Simulation summary

Q: What does optB88-vdW give for AlAsSiS in P3m1 (+1% biaxial strain in the (0001) plane, other dimensions held)?
A: The computed direct gap E_g,dir is 1.985 eV.

Q: What does HSE06+D3(BJ) give for monoclinic C₄H₁₀N₂S₄ in P2₁/c, #14 ([010], [001] shear strain component = +4.5%)?
A: The computed direct gap E_g,dir is 1.567 eV and the hole conductivity effective mass (directional harmonic mean) is 1.323 m_0.

Q: What does HSE give for orthorhombic ordered Cd₀.₂₅Mg₀.₇₅S in Pmm2, #25?
A: The computed direct gap E_g,dir is 3.659 eV and the median energy of optical excitations is 8.070 eV.

Task: estimate the r2SCANh result for Ga5As2Sb3 in I-4m2 (+2.4% uniaxial strain along [110], other dimensions held).
Answer: computed direct gap E_g,dir 0.584 eV

Q: What does HSEsol give for monoclinic In₃GaP₄O₁₆ in C2, #5?
A: The computed direct gap E_g,dir is 4.483 eV.

Q: What does DSH give for monoclinic Al₂TeS₄ in C2/m, #12 ([010], [100] shear strain component = +1.5%)?
A: The computed direct gap E_g,dir is 3.110 eV.

Task: estimate the HSE result for tetragonal calcium orthostannate in I4/mmm, #139.
Answer: computed direct gap E_g,dir 5.056 eV and hole conductivity effective mass (directional harmonic mean) 1.261 m_0
When Ca2SnO4 (Pbam) is measured, the band gap is 5.05 eV.

Q: What does HSE give for Mg2Zn2S3Te in R3m?
A: The computed direct gap E_g,dir is 1.290 eV.